crystal  space group  theory  In–S nearest-neighbor distance [angstrom]  La–S nearest-neighbor distance [angstrom]  Ba–S nearest-neighbor distance [angstrom]
InLaBaS<sub>4</sub>  P2<sub>1</sub>/m  r²SCAN+rVV10  2.41  2.90  3.02